First-principles data

With DFT (r2SCAN), we obtain for hexagonal ErMn6Ge6 [No. 191] a compression modulus of 136 GPa.
With r²SCAN+rVV10, we obtain for Ge2TeSe [Pm] a theoretical density of 5.73 g/cm3, a formation energy with respect to competing phases of 58 meV per atom, a cohesive energy of the solid of 3.43 eV/atom and a total DOS at the Fermi energy of 0.00 per eV per atom.
Calculations on tetragonal CdInAlTe4 [No. 82] with AMSET without the carriers' screening of phonons (r²SCAN's bands fitted to HSE06's, with spin-orbit coupling) yield a relative contribution of polar optical phonons to electron scattering in the pure crystal at 900 K of 96 %, a thermoelectric power factor (PF) anisotropy ratio, best/worst axis, with electron doping optimised for the best axis (AMSET, T = 900 K) of 6.4, a maximum n-type power factor along the best axis at 900 K (AMSET) of 20.8 μW/(cm K²), an n-type electrical conductivity from AMSET at a carrier density of 10¹⁹ cm⁻³ and T = 900 K of 24 S/cm and an electron mobility at n = 10¹⁹ cm⁻³ and 900 K (AMSET) of 15 cm²/(V s).
Calculations on trigonal Ti3NbAl2 [No. 164] with DFT (r2SCAN) yield a V/N of 16.6 Å^3/atom.
With HSEsol, we obtain for tetragonal MgSnP2 [No. 122] a static relative permittivity of 10.2.
With hybrid DFT (HSE06), we obtain for CsLaHgTe3 [Cmcm] a calculated energy band gap of 1.83 eV.
With DFT (r2SCAN), we obtain for MoZn7 [Fm-3m] a λ⟨ω²⟩ (r2SCAN) of 91 meV² and an Allen-Dynes logarithmic average frequency ω_ln calculated with the r2SCAN functional of 14.9 meV.
With DFT (r2SCAN), we obtain for ScMoB4 [Pmma] a compression modulus of 249 GPa.
Calculations on the (100) facet of tetragonal ScHfN2 [No. 141] with DFT (r2SCAN) yield an E_surf of 1.62 J/m2.
With DFT (r2SCAN), we obtain for Mg2Cu3Be [P63/mmc] a compression modulus of 101 GPa.
With r²SCAN+rVV10, we obtain for rhombohedral LiPF6 [No. 148] a G of 26 GPa and a modulus of elasticity in tension of 61 GPa.
With DFT (r2SCAN), we obtain for orthorhombic TaBe [No. 63] a root-mean-square Fermi speed ⟨v_F²⟩^(1/2) of 4.75 10⁵ m/s, a plasma frequency for light polarized along a of 4.81 eV, a b-axis plasma energy ħω_p of 4.67 eV and a plasma frequency ω_p along c of 6.18 eV.
Calculations on the (001) facet of monoclinic Ta3C2O [No. 12] with DFT (r2SCAN) yield an E_surf of 1.57 J/m2.
Calculations on BaMnTeO6 [P312] with DFT (r2SCAN) (remark: without scattering by spins) yield a BTE-calculated LTC along the a axis at 300 K using r2SCAN of 9.81 W m⁻¹ K⁻¹, a b-axis lattice thermal conductivity at 300 K from the Boltzmann transport equation with r2SCAN of 9.81 W m⁻¹ K⁻¹, a κ_ph ∥ c (300 K, BTE, r2SCAN) of 4.98 W m⁻¹ K⁻¹, a directionally averaged lattice thermal conductivity κ_l at 300 K for a monoisotopic composition (Peierls–Boltzmann equation, r2SCAN) of 8.29 W m⁻¹ K⁻¹ and a κ_L along the highest-κ direction at 300 K (r2SCAN, BTE) of 9.81 W m⁻¹ K⁻¹.
With G₀W₀@r²SCAN, we obtain for tetragonal Li2HgSnTe4 [No. 121] an onset energy of fast electron-initiated impact ionization (G0W0) of 5.81 eV, a calculated E_g (G0W0, as used in the ionization rates) of 1.56 eV and a one-shot GW lifetime of electrons 15 eV above the bottom of the conduction band of 0.56 fs.
Calculations on trigonal Mg2VO3 [No. 164] with r²SCANh yield a magnetization M of 0.00 μB/atom.